HSE06 run on orthorhombic SrCu2GeSe4 (Ama2, orthorhombic), point defect Va_Ge (remark: further charges may be stable) finished: (1−/2+) charge transition level above the VBM = 0.59 eV, (1−/2+) charge transition level below the CBM = 1.11 eV, (2−/1−) charge transition level above the VBM = 1.05 eV, (2−/1−) charge transition level below the CBM = 0.65 eV, (3−/2−) charge transition level above the VBM = 1.61 eV, (3−/2−) charge transition level below the CBM = 0.09 eV